{"formula": "ordered Cs0.5Rb0.5Ag3S2", "sg": "C2/m", "xc": "MACE-MPA-0 (machine-learned potential)", "bulk modulus [GPa]": 14}
{"formula": "CuYSrS3", "sg": "P2_1/m", "xc": "SevenNet-l3i5 (machine-learned potential)", "bulk modulus [GPa]": 57}
{"formula": "TcCs2Br4I2", "sg": "I4/mmm", "xc": "PBEsol", "bulk modulus [GPa]": 13}
{"formula": "Al2MoO6", "sg": "P42/mnm", "xc": "PET-MAD-S 1.6 (machine-learned potential)", "bulk modulus [GPa]": 226}
{"formula": "BiLa2S", "sg": "R-3m", "xc": "PBEsol", "bulk modulus [GPa]": 67}
{"formula": "NbRhAs", "sg": "Pnma", "xc": "PBEsol", "bulk modulus [GPa]": 227}
{"formula": "ZnRu2Cr", "sg": "P4/mmm", "xc": "MACE-MPA-0 (machine-learned potential)", "bulk modulus [GPa]": 210}
{"formula": "GaVHf", "sg": "P4/nmm", "xc": "PET-MAD-S 1.6 (machine-learned potential)", "bulk modulus [GPa]": 134}
{"formula": "In2AsBi", "sg": "I-42d", "xc": "SevenNet-l3i5 (machine-learned potential)", "bulk modulus [GPa]": 46}
{"formula": "gittinsite (ZrCaSi2O7)", "xc": "rigid-ion Morse (force field)", "bulk modulus [GPa]": 160}
{"formula": "Al2ZnNi2", "sg": "P4/mbm", "xc": "PET-OMat-S (machine-learned potential)", "bulk modulus [GPa]": 128}
{"formula": "InMgSrBa", "sg": "F-43m", "xc": "PBEsol", "bulk modulus [GPa]": 24}
{"formula": "Sr8BaAs6", "sg": "R-3", "xc": "PBEsol", "bulk modulus [GPa]": 34}
{"formula": "ordered ZrSe0.5Te1.5", "sg": "P-3m1", "xc": "rVV10", "bulk modulus [GPa]": 29}
{"formula": "ordered Rb0.5K0.5HI2", "sg": "I422", "xc": "PBEsol0", "bulk modulus [GPa]": 10}
{"formula": "Cr3Ti3HfN7", "sg": "R3m", "xc": "PET-OMat-S (machine-learned potential)", "bulk modulus [GPa]": 223}
{"formula": "GaAgSc", "sg": "Immm", "xc": "SevenNet-0 (machine-learned potential)", "bulk modulus [GPa]": 80}
{"formula": "CuPd3Ba3", "sg": "C2/m", "xc": "MACE-MPA-0 (machine-learned potential)", "bulk modulus [GPa]": 30}
{"formula": "Zn2CaRb2Se2S2", "sg": "Cm", "xc": "r2SCAN", "bulk modulus [GPa]": 30}
{"formula": "Al2Cu4TiSc", "sg": "I4_1/amd", "xc": "PBEsol", "bulk modulus [GPa]": 133}
{"formula": "ordered Ta0.5Nb1.5CN", "sg": "P-6m2", "xc": "PET-OMat-S (machine-learned potential)", "bulk modulus [GPa]": 300}
{"formula": "TaNb2Se6H3", "sg": "Cm", "xc": "r²SCAN+D3(BJ)", "bulk modulus [GPa]": 54}
{"formula": "In2AgSr", "sg": "R-3m", "xc": "PET-MAD-S 1.6 (machine-learned potential)", "bulk modulus [GPa]": 39}
{"formula": "Na6TeSeH2", "sg": "Fm-3m", "xc": "r2SCAN", "bulk modulus [GPa]": 28}
{"formula": "VTiZr2N4", "sg": "R3m", "xc": "PBEsol", "bulk modulus [GPa]": 285}
{"formula": "RuPdSrGe2", "sg": "I-4m2", "xc": "PBEsol", "bulk modulus [GPa]": 95}
{"formula": "InIr8", "sg": "I4/mmm", "xc": "MACE-MPA-0 (machine-learned potential)", "bulk modulus [GPa]": 331}
{"formula": "Ba2MgS2I2", "sg": "I4/mmm", "xc": "HSE06", "bulk modulus [GPa]": 32}
{"formula": "ordered Cd0.4Zn0.6S0.8Se0.2", "sg": "I-4m2", "xc": "PBEsol", "bulk modulus [GPa]": 69}
{"formula": "AlZn2PdY4", "sg": "R-3m", "xc": "PBEsol", "bulk modulus [GPa]": 74}
{"formula": "LuLaO2Te", "sg": "I4mm", "xc": "PBEsol", "bulk modulus [GPa]": 81}
{"formula": "AlHgCdCuSe4", "sg": "I-4", "xc": "r2SCAN", "bulk modulus [GPa]": 60}